| Formula | Case | Method | Remark | Result |
|---|---|---|---|---|
| polar orthorhombic (Pca21) Hf0.5Zr0.5O2 | (111) film at -1% biaxial strain, one quasi-random Hf16Zr16O64 cell, single domain, axis 1 the long one and 3 along the polarization as counted from fluorite | PBEsol | not checked against measurements | d33,f (clamped film, out-of-plane) -2.50 pm/V |
| ScF3(100) at its fivefold site | reaction Sc* + 3 F* + 2 SiBr4(g) → Sc vacancy + ScFBr2(g) + 2 SiFBr3(g) at a top Sc atom (originally bonded to 5 F), in-plane supercell area: 1.62 nm2 | rev-vdW-DF2//r2SCAN+rVV10 | r2SCAN+rVV10 missed its lab check on which materials etch; the vacancy's form may be peculiar to r2SCAN+rVV10 | overall reaction energy, normalised to the number of atoms removed 4.38 eV |